DFT results

* HfCuZn (P-6m2): DFT (LDA) near-Fermi-level density of states (DOS, window half-width ≈ 0.2 eV) 0.798 states/eV per atom, average v$_F$ 4.274 10⁵ m/s
* Hf4AuZnN2 (P-6m2), (11-20) surface, 8.0 Å film: DFT-HSE06 E$_{vac}$ − E$_F$ 3.28 eV